V5W3Pd4 (#107) | PBEsol | atomic volume: 14.2 Å³/atom
Ga4Al3Sb7 (P1), neutral Al-on-Ga antisite (site 2 of 2), 28-atom cell, from the pure elements | r²SCAN | formation energy: -0.07 eV
AlP3 (#166) | r2SCAN+rVV10 | atomic volume: 17.0 Å³/atom
FrRbSb3 (#69), neutral antisite Rb on the Fr sublattice, pure-element reservoirs, 30-atom supercell | r²SCAN | formation energy: 0.05 eV